First-principles data

When Pb₂Ir₃Co₃Ca₄ (R3̄m) is calculated with TASK, the magnetic moment is 0.37 μB per atom. We ran PBEsol+SOC on CoPb₂SbO₆ (Fm3̄m) (remark: doubtful: the cells may be in different spin or electronic states, so their differences needn't come from the stated change) and found that its magnetic moment is 0.38 μB per atom. We ran r2SCAN on InNi₂U₂ (P4/mbm) ((001)-plane biaxial strain: +1.6%) and found that its magnetic moment is 0.69 μB per atom. When C4H12Cl2CuN20 (P4nc) is calculated with LDA, the magnetic moment is 0.03 μB per atom. When μ-Nb6Co7 (R-3m) (at 20 GPa) is calculated with vdW-DF2, the magnetic moment is 0.03 μB per atom. We ran vdW-DF-C09 on IrCo₄Ti (F4̄3m) and found that its magnetic moment is 0.96 μB per atom. We ran HSE06 on Co₂Ir₃Mo (C2/m) and found that its magnetic moment is 0.63 μB per atom. When Sn₄VTe₁₀ (P3̄m1) is calculated with HSEsol, the magnetic moment is 0.16 μB per atom. When MnSn2O2Cl2 (C2/m) (spins up-up-down) is calculated with rev-vdW-DF2, the magnetic moment is 0.24 μB per atom. When PtMnBa₂N (P4/mmm) (under 4 GPa pressure) is calculated with r2SCAN, the magnetic moment is 0.00 μB per atom. When Ni₅Co₄Cu₃ (Pmm2) (under 5 GPa pressure) is calculated with PBEsol, the magnetic moment is 0.77 μB per atom. We ran PBEsol on neptunium diantimonide (P4/nmm) (remark: not the ground state) and found that its magnetic moment is 1.09 μB per atom. When FeKO₆I (P312) (under 5 GPa pressure) is calculated with vdW-DF-C09, the magnetic moment is 0.22 μB per atom. We ran LDA on MnCu₂SiS₃Se (Cm) and found that its magnetic moment is 0.62 μB per atom. When GaMo₄Te₄Se₄ (F4̄3m) is calculated with TM (remark: doubtful: the smearing may have much effect on the result), the magnetic moment is 0.07 μB per atom. When MnMoCo6Ga4 (I4/mmm) is calculated with PBEsol, the magnetic moment is 0.62 μB per atom.